Simulation summary

When the 99Ru Mössbauer spectrum of Ni2RuRh in I-4m2 is calculated with r2SCAN, the Ru IS vs. Ru metal is -0.03 mm/s, the Ru Mössbauer quadrupole coupling constant e²qQ is 0.07 mm/s, the electric field gradient V$_{zz}$ at Ru is 0.92 ×10²¹ V/m² and the (V$_{xx}$ − V$_{yy}$)/V$_{zz}$ at the Ru site is 0.00.